WC gives YLiTl2I6 [Fm-3m] an atomic volume of 38.5 A^3/atom. r2SCAN predicts that CuRhScSi [F-43m] (using the ScRhCuAl cell parameters) has a mean nearest-neighbor separation of 2.683 angstrom and a Si-site bond length averaged over the 8 nearest neighbours of 2.683 angstrom. r2SCAN gives MoVZr [P3m1] a DOS near EF (about ±0.2 eV) of 1.026 states/eV per atom, an average vF of 3.475 10⁵ m/s, a Drude ħω_p (rms average over x, y and z) of 5.047 eV, an ab-plane unscreened plasma frequency of 4.428 eV, a c-axis unscreened plasma energy of 6.098 eV and a direction-averaged ρλ of 8.367 10⁻¹⁶ Ω m². HSE06 gives CsNdSe2 [R-3m] a maximum local spin moment of 3.006 μ_B. PBEsol predicts that AgCo2Zr2 [Immm] (+1.5% (001) biaxial strain, out-of-plane dimension fixed) has a DOS near EF (about ±0.2 eV) of 0.861 states/eV per atom, an electron spin polarization in an energy window around EF of -4.92 %, a maximum local spin moment of 0.359 μ_B, a strain energy per atom of 7.383 meV/atom and a mean in-plane stress σ∥ (positive = tensile) of 4.773 GPa. r2SCAN predicts that ZnPd3 [Pm-3m] (-1.5% (001) biaxial strain) has a DOS near EF (about ±0.2 eV) of 0.976 states/eV per atom, an average vF of 3.708 10⁵ m/s, a strain energy per atom of 2.247 meV/atom and a mean in-plane stress σ∥ (positive = tensile) of -1.679 GPa. LDA gives Heusler Zn2AgAu (using the ScAgZn2 cell parameters) a DOS near EF (about ±0.2 eV) of 0.238 states/eV per atom and an average vF of 14.22 10⁵ m/s. r2SCAN+D4 gives MgSiPAs [Cc] a one-third of the trace of the high-frequency dielectric tensor of 8.204 and a static refractive index n(0) averaged over directions of 2.864. HSE06 gives Ca2SF2 [P-3m1] (under +3% shear between [0001] and [1-100]) a theoretical direct band gap of 4.754 eV, a strain energy per atom of 2.390 meV/atom and a shear component of the stress tensor of 1.456 GPa. r2SCAN gives Sr2CaBN3 [P4/mmm] a theoretical direct band gap of 1.233 eV. r2SCAN gives Pb2Ge7Si [Imm2] a volumetric mass density of 6.129 g/cm3, a mean nearest-neighbor separation of 2.506 angstrom, an a-axis lattice constant of 4.154 angstrom, a b of 20.85 angstrom, a lattice parameter c of 5.950 angstrom and an avg. distance from Pb to its 4 NNs of 2.686 angstrom. HSE06 gives Mg2CaNP [P4/mmm] a theoretical direct band gap of 0.899 eV and a median ħω of optical transitions of 4.832 eV. HSE06 gives AlIrTaLi [F-43m] a theoretical direct band gap of 2.083 eV. HSE06 predicts that AlFeMnMo [P4mm] (+3.6% (100) biaxial strain, out-of-plane dimension fixed) has a min. optical phonon freq. at Γ (imag. as negative) of 155.8 cm^-1. MS0 gives SrBa2S3 [P-3m1] an average electron effective mass of 0.46 m_e. As measured, SiC (α (mainly 6H), P63mc) at ambient pressure has a band gap of 2.86 eV (298 K). BEEF-vdW predicts that SiC [P-6m2] (at 3 GPa) has a theoretical bandgap energy of 1.70 eV. PBEsol predicts that Pb2ZnBeAs4 [I-42m] has a DOS near EF (about ±0.2 eV) of 0.083 states/eV per atom, a modulus of rigidity (Hill average) of 29.24 GPa, a Hill-averaged Young's modulus of 75.04 GPa, an elastic stiffness constant C11 of 85.25 GPa, an elastic stiffness constant C12 of 44.97 GPa and an elastic stiffness constant C13 of 44.60 GPa. LAK gives ZrHf3C2S2 [P3m1] a DOS near EF (about ±0.2 eV) of 0.183 states/eV per atom. CHGNet 0.3.0 (machine-learned potential) gives Ir3Co2Ti3 [P-62m] (-1.2% uniaxial deformation along [0001]) a min. optical phonon freq. at Γ (imag. as negative) of 51.77 cm^-1. PBEsol predicts that cadmium silicon diphosphide chalcopyrite has a min. optical phonon freq. at Γ (imag. as negative) of 63.92 cm^-1. SOGGA11-X gives AgCOBr [Pmn21] a theoretical bandgap energy of 5.93 eV. r2SCAN predicts that GaIn2N3 [P3m1] (remark: without LO-TO splitting) has a highest optical phonon frequency at Γ of 698 cm^-1. r2SCAN predicts that GaAlCdSe2Te2 [C2] has a min. optical phonon freq. at Γ (imag. as negative) of 53.50 cm^-1, a one-third of the trace of the high-frequency dielectric tensor of 6.877 and a static refractive index n(0) averaged over directions of 2.623. PBEsol gives InAu2Ni [P4/mmm] a min. optical phonon freq. at Γ (imag. as negative) of 59.70 cm^-1, a ρab (phonon-limited, 300 K) of 14.74 μΩ cm, a ρc (phonon-limited, 300 K) of 20.44 μΩ cm, an electron-phonon coupling strength λ of 0.375 and a mean free path of electrons at room temperature of 6.142 nm.